Computed values

Mg2FeF6 in P42/mnm, at 300 K; r2SCAN+U; lattice thermal conductivity κL in the a direction: 9.8 W m-1 K-1; b-axis lattice thermal conductivity: 9.8 W m-1 K-1; κ_lat (c axis): 11 W m-1 K-1
Na2BaAl4Si4O16 in Iba2, absolute temperature 300 K; r2SCAN; lattice thermal conductivity κL in the a direction: 2.6 W m-1 K-1; b-axis lattice thermal conductivity: 2.7 W m-1 K-1; κ_lat (c axis): 2.9 W m-1 K-1